Computed values

Q: What does ωB97M-V/SMD//B3LYP-D4 with no outer waters give for [Pt(NH<sub>3</sub>)(H<sub>2</sub>O)<sub>3</sub>]²⁺ in aqueous solution (S = 0 state in square-planar geometry)?
A: The Wiberg bond index (WBI) for Pt–N(ammonia) is 0.53, the Pt–O<sub>w</sub> Wiberg bond index (min) is 0.30 and the highest Wiberg bond index (WBI) between Pt and a coordinated water molecule is 0.37.